DFT results

Calculations on V_O with added F near the a-HfO2/a-Al2O3 interface (1.9 Å from interface 1 on the amorphous HfO2 side) with HISS (remark: one site in one model; not checked against measurements) yield a binding energy (positive if bound) relative to a free F atom (charge 0 before and after) of 6.61 eV, a binding energy (positive if bound) relative to a free F atom (charge -1 before and after) of 6.70 eV and a binding energy (positive if bound) relative to a free F atom (Fermi level at the CBM of amorphous HfO2) of 5.40 eV.

With HSE, we obtain for the (Si_i–Al_Si) defect complex in silicon (spin-polarized, total moment 1 μB at charge state +2 and 0 μB at charge state +1) (remark: it has rearranged away from the named sites) a mass-weighted displacement ΔQ between the charge states (+2/+1) of 0.28 amu^½ Å and a largest displacement of an atom between the charge states (+2/+1) of 0.01 Å.